When the (110) surface of CoFe in Pm-3m (9.9 Å film) is calculated with r2SCAN, the work function is 4.93 eV.
We ran PBEsol on the (11-20) surface plane of Al1 Au2 Mg1 Zn1 in P3m1, trigonal (8.9 Å thick film) and found that its work function is 4.37 eV.
We ran r2SCAN on the (10-10) surface plane of Ni5 Si1 in P-62m, hexagonal (7.3 Å thick film) and found that its work function is 4.56 eV.
We ran PBEsol on the (110) surface of BaSrPdAg in F-43m (16.2 Å film) and found that its work function is 2.24 eV.
When the (0001) surface plane of Ni1 Sb1 Sn1 in R-3m, rhombohedral (14.1 Å thick film) is calculated with r2SCAN, the work function is 4.59 eV.
We ran r²SCAN+D3(BJ)-ATM on the (10-11) surface plane of Ca1 Mg6 Zn6 in P6/mmm, hexagonal (8.4 Å thick film) and found that its work function is 3.86 eV.
When a 2D sheet of Bi3 Te4 in R-3m, rhombohedral (1 monolayer) is calculated with r²SCAN+D3(BJ), the work function is 4.33 eV.
We ran r²SCAN+rVV10 on the (100) surface of VCoGe in Pnma (6.0 Å film) and found that its work function is 3.60 eV.
We ran PBEsol on the (100) surface plane of As2 Ga4 N1 Sb1 in I-42m, tetragonal (5.5 Å thick film) and found that its work function is 4.60 eV.
When the (110) surface plane of Al1 Co1 Li1 Ta1 in F-43m, cubic (16.6 Å thick film) is calculated with HISS, the work function is 3.50 eV.
When the (100) surface of RuPd2NiGe2 in P42/nmc (5.5 Å film) is calculated with HSE06, the work function is 4.63 eV.
When the (0001) surface of VRu3 in P63/mmc (4.2 Å film) is calculated with PBEsol, the work function is 4.84 eV.
When the (100) surface plane of Ba2 O1 in P4/nmm, tetragonal (5.1 Å thick film) is calculated with r²SCAN+SOC, the work function is 2.13 eV.
When the (001) surface plane of Ta2 W1 in I4/mmm, tetragonal (9.8 Å thick film) is calculated with r²SCAN+SOC, the work function is 3.94 eV.
We ran r²SCAN+D3(BJ)-ATM on the (10-11) surface plane of hexagonal close-packed Al (10.9 Å thick film) and found that its work function is 4.15 eV. Experiment gives Al (phase not stated) a work function of 4.2 eV (mean of literature values).
When a (100)-oriented film of Ag1 Au1 Sc1 (t ≈ 9 Å, outermost Ag atoms replaced with Pd) is calculated with HSE06, the work function is 3.90 eV.
We ran r2SCAN on the (110) surface plane of Ir1 Mg1 Ni1 Sc1 in F-43m, cubic (4.4 Å thick film) and found that its work function is 3.60 eV.
When the (100) surface of RhCu2In in I-4m2 (7.8 Å film) is calculated with GAM, the work function is 4.21 eV.
When Te_Sb (site 2 of 2) in a sheet of In1 Sb1 Se1 (1 of 12 replaced) is calculated with SG4 (remark: doubtful), the work function is 3.66 eV.
When the (10-10) surface plane of Ag2 In3 La3 Rh1 in P-62m, hexagonal (13.0 Å thick film) is calculated with PBEsol, the work function is 2.85 eV.
When the (11-20) surface of InSbSe2 in R-3m (10.4 Å film) is calculated with r²SCAN+rVV10+SOC, the work function is 4.16 eV.
When the (101) surface of CsCo2S2 in I4/mmm (3.6 Å film) is calculated with r2SCAN (remark: doubtful: the k-mesh, or the interpolation on it, may be too coarse), the work function is 4.06 eV.
When the (110) surface plane of Al1 Ga2 Ir3 in P4/mmm, tetragonal (8.5 Å thick film) is calculated with HSE06, the work function is 5.14 eV.
We ran PBEsol on the (110) surface plane of La1 Pt2 Y1 in Amm2, orthorhombic (10.2 Å thick film) and found that its work function is 3.14 eV.
When the (110) surface of V2Ir3Al in P4/mmm (7.9 Å film) is calculated with r2SCAN, the work function is 4.88 eV.
We ran r2SCAN on the (100) surface plane of Ni1 Pt2 Ta1 in Pmmn, orthorhombic (6.6 Å thick film) and found that its work function is 4.99 eV.
We ran HSE06 on the (10-11) surface plane of Ir2 Pd1 Y4 in R-3m, rhombohedral (12.3 Å thick film) and found that its work function is 2.82 eV.
When the (10-10) surface plane of Co1 Rh1 in P-3m1, trigonal (4.5 Å thick film) is calculated with SOGGA, the work function is 4.79 eV.
When a (001)-oriented film of Nb8 Ta1 Ti2 (around 12 Å in thickness, indices relative to the ordered structure's axes, outermost Nb exchanged for Sc) is calculated with HSE06, the work function is 3.06 eV.
We ran r²SCAN+rVV10 on the (100) surface of W2CoPt in I4/mmm (9.4 Å film) and found that its work function is 4.67 eV.
We ran r²SCAN+rVV10 on the (110) surface plane of Ni2 Pd1 Ti3 in P4/mmm, tetragonal (7.9 Å thick film) and found that its work function is 4.16 eV.
When the (110) surface plane of Ag5 Pt3 in P4/mmm, tetragonal (9.9 Å thick film) is calculated with PBEsol, the work function is 4.88 eV.